[PBEsol] S1 Te2 Zn3 [P3̄m1]: N(E) within ~0.2 eV of E_F = 0.345 states/eV per atom
[LAK] Hf4CN3 [Pmmm]: N(E) within ~0.2 eV of E_F = 0.272 states/eV per atom
[LDA] Ge4 Mo1 Zr1 [Cmmm], same cell size and shape as WMoGe₄: N(E) within ~0.2 eV of E_F = 0.365 states/eV per atom
[MS-B86bl] Mg3 Sc4 Ti1 [P4/mmm]: N(E) within ~0.2 eV of E_F = 0.980 states/eV per atom